At the r2SCAN level, the lanthanum iron telluride La2Fe2Te5 in No. 36 shows an energy of formation of -1.04 eV/atom.
At the r2SCAN level, intermetallic Fe4Ir in No. 87 shows a net moment of 2.40 μB/atom.
According to r2SCAN, a (111)-oriented surface of rhodium copper boride RhCuB in No. 43 has a surface energy of 1.83 J/m2.
At the HSE06 level, the lithium titanium oxide Li2Ti4O9 in No. 12 shows a calculated least direct gap of 4.97 eV, a density of 3.13 g/cm³ and an energy above competing phases of 40 meV/atom.
At the r2SCAN level, GaSiO3 in No. 96 shows an energy of formation of -2.36 eV/atom.
At the Slack's formula on r²SCAN+U's elastic constants level, the scandium vanadium oxide ScV2O6 in No. 8 shows a lattice thermal conductivity at 300 K by Slack's formula of 5.57 W/(m K).
At the G0W0 from r²SCAN, before the exciton level, disodium selenate in No. 14 shows a calculated band gap by G0W0, before the exciton of 4.66 eV.
According to r²SCAN+rVV10, the magnesium phosphide MgP2 in No. 12 has a lowest plasma frequency of any direction of 0.68 eV, a highest plasma frequency of any direction of 6.39 eV, a plasma frequency along a of 3.49 eV, a plasma frequency along b of 6.39 eV, a plasma frequency along c of 0.73 eV and a root-mean-square Fermi velocity of 7.61 10⁵ m/s.
According to r²SCANh, AgAlTeS in Cc (remark: without LO-TO splitting) has a top optical phonon of 427 cm-1.
According to PBEsol, KTbTe4 in P4/nbm has a density of 5.94 g/cm³, an energy above competing phases of 0 meV/atom and a states at Fermi level of 0.09 per eV per atom.
According to r2SCAN, Cr2TeO6 in P42/mnm has a density of 5.81 g/cm³, an energy above competing phases of -77 meV/atom and a cohesive energy of 4.81 eV/atom.
According to r2SCAN, the titanium aluminum carbide Ti6Al2C in No. 225 has a largest atomic moment of 0.21 μB, a magnetisation of 0.20 T, a size of the spin polarisation at Fermi level of 66 % and a lead of parallel spins over the best other order of 4 meV per magnetic atom.
According to r²SCAN+rVV10, the indium gallium arsenide InGa2As3 in No. 9 has a lattice thermal conductivity along a at 300 K by the Boltzmann equation in r2SCAN of 17.93 W/(m K), a lattice thermal conductivity along b at 300 K by the Boltzmann equation in r2SCAN of 16.05 W/(m K), a lattice thermal conductivity along c at 300 K by the Boltzmann equation in r2SCAN of 16.58 W/(m K), a free path beyond which half of the heat is carried at 300 K by the Boltzmann equation in r2SCAN of 270.6 nm, a mean lattice thermal conductivity with one isotope of each element at 300 K by the Boltzmann equation in r2SCAN of 16.97 W/(m K) and a share of the heat-carrying phonons' scattering that is by four-phonon collisions at 300 K by the Boltzmann equation in r2SCAN of 9.7 %.
According to r2SCAN, ScPtBi in F-43m has an energy of formation of -1.06 eV/atom.
At the r2SCAN level, Ti4CN in Imma (remark: the magnetic order is undecided) shows a largest atomic moment of 0.07 μB, a magnetisation of 0.07 T, a size of the spin polarisation at Fermi level of 25 % and a lead of parallel spins over the best other order of 2 meV per magnetic atom.
At the HSE06+D3 level, AgHg2InTe4 in I-42m shows an energy of formation of -0.25 eV/atom.